formula & symmetry & system & functional & remark & polycrystalline transverse sound velocity [km s⁻¹] & θD from elastic constants [K] \\
\hline
RhIn2 & Fmmm & - & GGA-PBEsol & doubtful: it relaxed to a cell whose proportions differ from the given one's by over 8% & 2.182 & 264.8 \\
TiFePd2 & I4/mmm & - & HSEsol & - & 2.919 & 402.1 \\
CrFeCo4Al2 & R-3m & - & GGA-PBEsol & - & 3.807 & 565.5 \\
SrNbNO2 & P4mm & - & r2SCAN meta-GGA & - & 3.175 & 435.9 \\
Cu2HgSiSe2Te2 & Ama2 & - & PET-MAD-S 1.6 (machine-learned potential) & - & 1.846 & 209.8 \\
NpSb (neptunium monoantimonide) & P4/mmm & - & HSE06 hybrid DFT & doubtful: it relaxed to a cell whose proportions differ from the given one's by over 8% & 1.693 & 185.4 \\
MnRh5Cu2 & I4/mmm & - & GGA-PBEsol & - & 3.260 & 462.4 \\
In4AlP4Sb & Imm2 & - & GAM & - & 2.712 & 298.8 \\
Ba2AsTaO6 & Fm-3m & - & DFT-LDA & - & 3.298 & 457.2 \\
TaMnPd6 & P4/mmm & - & r2SCAN meta-GGA & - & 2.666 & 359.4 \\
ScPS2Se2 & P1 & - & HSE06 hybrid DFT & - & 2.081 & 234.1 \\
CsMg3CdP3 & Pmm2 & keeping the CsMg3CdAs3 lattice & GGA-PBEsol & - & 2.087 & 231.2 \\
Cd3Be2Se4Te & Imm2 & - & r2SCAN meta-GGA & - & 2.055 & 235.6 \\
AgHg2InSe4 & P1 & - & PET-MAD-S 1.6 (machine-learned potential) & - & 1.297 & 142.2 \\
ZrMn6GaSn5 & P-6m2 & - & r2SCAN meta-GGA & - & 2.708 & 336.8 \\
Ti3W & Immm & - & r2SCAN meta-GGA & - & 2.518 & 328.9 \\
CaAg6Si2 & P4/mmm & - & HSE06 hybrid DFT & doubtful & 2.072 & 260.8 \\
Ta3AgAu & Cm & - & PET-OMAD-S (machine-learned potential) & - & 1.938 & 251.4 \\
Ag3Mn3VSe8 & R-3m & - & r2SCAN meta-GGA & - & 1.641 & 200.1 \\
Hf5MoCo4 & P4/mmm & - & r2SCAN meta-GGA & - & 2.487 & 325.2 \\
V2CoNi3 & P4/mmm & - & GGA-PBEsol & - & 3.447 & 514.8 \\
Ga2TaSbO8 & Cmmm & - & GGA-PBEsol & - & 3.718 & 556.7 \\
Pd6AlSb & Cmmm & - & PET-OMAD-S (machine-learned potential) & - & 2.456 & 332.3 \\
FePd2PtNi4 & Pm & - & MACE-MPA-0 (machine-learned potential) & - & 2.679 & 380.5 \\
Mo3Pt5 & Cmmm & - & GGA-PBEsol & - & 2.741 & 370.1 \\
Zn2Al2N2SO & Pm & - & GGA-PBEsol & - & 3.216 & 459.2 \\
BaSr2MgTe4 & P2/m & - & GGA-PBEsol & - & 1.996 & 201.7 \\
TiFeN & P4/nmm & - & r2SCAN meta-GGA & - & 4.777 & 718.4 \\
WCoNiCu & Pmmm & - & r2SCAN meta-GGA & - & 1.923 & 283.9 \\
TiPdNi2Ge2 & P4mm & - & GGA-PBEsol & - & 2.215 & 312.1 \\
CrPt2Al & P4/mmm & on the lattice of CrPt2Ga & r2SCAN meta-GGA & - & 2.632 & 356.2 \\
Sc3Ti3FeBiSb & P-62c & - & SevenNet-0 (machine-learned potential) & - & 2.043 & 250.9 \\